Simulation summary

Formula	Space group	Case	Theory	Remark	Result
Ga5Rh3	P-1	Pb_Ga (site 3 of 5), substituted fraction x = 1/20	HSE06	-	mean density of states in a window of roughly ±0.4 eV centred on EF 0.239 states/eV per atom
C5Hf4Mo	R-3m	Vac_Hf[0] (site 2 of 2), supercell size: 30 atoms	TM	-	mean density of states in a window of roughly ±0.4 eV centred on EF 0.403 states/eV per atom
Sc2RuNi	Fm-3m	neutral Ni vacancy, 32-atom cell	PBEsol	-	mean density of states in a window of roughly ±0.4 eV centred on EF 0.479 states/eV per atom
La2FeGa10	Fmmm	Zn substituting for Ga (site 2 of 4), 1 in 20	BEEF-vdW	not the ground state	mean density of states in a window of roughly ±0.4 eV centred on EF 0.440 states/eV per atom; spin polarisation near the Fermi level -35.90 %; net μ_spin per cell 2.44 Bohr magnetons; highest spin moment of any atom 1.333 Bohr magnetons